Simulation summary

acid-assisted Si–F hydrolysis of Si(OH)F₂-F in water (acid: H₃O⁺), 1 M etchant, 3 more waters treated explicitly, associative channel / r2SCAN-D4/SMD//B3LYP-D4 (remark: this method missed its lab check; probably too high, as the hydronium must stay beside the bond) / ΔG_RC relative to isolated reactants (T = 25 °C) 26.5 kJ mol⁻¹ / Gibbs free energy of the first transition state (Si-O bond formation) relative to the separated reactants at 25 °C 45.7 kJ mol⁻¹ / relative free energy ΔG of the adduct IM1 at 25 °C (separated reactants taken as zero) 42.6 kJ mol⁻¹ / TS2 free energy referenced to the free reactants (H-transfer step, T = 25 °C) 52.0 kJ mol⁻¹ / free energy of intermediate 2 (an adduct) with respect to the isolated reactants at 25 °C 36.3 kJ mol⁻¹ / ΔG‡ for Si-F cleavage with H transfer via TS3 measured from the separated reactants at 25 °C 69.4 kJ mol⁻¹
hydroxylated monoclinic ZrO2(-111), with 4.5 bridging OH per nm², N atom (in C9H24HfN3; bonded to 2 C and Hf, and to Zr of the surface; one of 2 alike) of the adsorbed product of the step O-H* + Hf(NEtMe)4 → O-Hf(NEtMe)3* + HNEtMe, coverage 0.75 per nm² / r2SCAN on r2SCAN+rVV10 geometries (remark: the product may have lower forms) / net Bader charge of the nitrogen atom in the ground state -1.30 e / Bader charge of N with the core hole (hole charge included) -1.21 e / core-hole-induced increase in the adsorbate's Bader electron count (overestimates CT) 0.22 / difference between the highest and lowest initial-state N 1s shifts of like atoms 0.12 eV